Calculated properties

Q: What does r2SCAN give for Ca5In2Sn (space group I4/mcm)?
A: The shortest In–In distance is 2.84 Å, the first-neighbor distance r(Ca–In) is 3.21 Å and the first-neighbor distance r(Ca–Sn) is 3.47 Å.

Task: estimate the r2SCAN result for V12Si3P (space group Pmmm).
Answer: E_form -0.56 eV/atom